Computed values

crystal  space group  case  method  calculated band gap [eV]
SrFeCoSi2  I-4m2  (100) surface, 7.9 Å film  HISS  0.0
CsKNa2Te2  P-3m1  (10-10) surface, 9.3 Å film  HSE12  2.2
La2Sc  R32  (10-10) surface, 7.1 Å film  LDA  0.0
LaRuGe3  I4mm  (100) surface, 4.4 Å film  PBEsol+DMFT  0.0
orthorhombic Al₃In₃P₂As₃Sb  Pmm2, no. 25  -  CAM-B3LYP  3.7
orthorhombic UWC₂(001) surface  Pnma, no. 62  16.5 Å thick film  PBEsol+SOC  0.0
monoclinic Au₈Zn₂Sn(100) surface  C2/m, no. 12  21.2 Å thick film  r²SCAN  0.0
hexagonal GeC(112̄0) surface  P6̄m2, no. 187  4.8 Å thick film  r²SCAN  0.0
BaPb₃  -  (0001)-oriented film, thickness ≈ 14 Å, Sb substituted for the outermost Pb  LDA  0.0
HfTa₂Mn₃  -  (110)-oriented film, thickness ≈ 9 Å, Co substituted for the outermost Mn  HSE06  0.0
tetragonal Ru₂Al₃(101) surface  I4/mmm, no. 139  9.0 Å thick film  r²SCAN  0.0
orthorhombic Ti₅WGe₂Si₂(010) surface  Cmmm, no. 65  8.7 Å thick film  HISS  0.0
tetragonal LaAgF₄(101) surface  P4/mmm, no. 123  9.9 Å thick film  vdW-DF-cx  2.9
rhombohedral Ir₃Sn₄(101̄1) surface  R3̄m, no. 166  7.1 Å thick film  HSE06  0.0
monoclinic Pt₅PdCu₆(001) surface  P2/m, no. 10  6.5 Å thick film  HSE12s  0.0
orthorhombic YScS₃  Cmcm, no. 63  -  PBEsol  0.3